We ran r²SCAN+rVV10 on La2NiBi4 (P-4m2) and found that its formation energy from the elements is -0.75 eV atom⁻¹. When NaMn2TlAs2 (P4/nmm) is calculated with r²SCAN, the formation energy from the elements is -0.49 eV atom⁻¹. When Pb6Mn6O19 (R-3m) is calculated with r²SCAN+U, the formation energy from the elements is -1.56 eV atom⁻¹. When Rb2CuPdCl5 (P4/mmm) is calculated with r²SCAN, the formation energy from the elements is -1.39 eV atom⁻¹.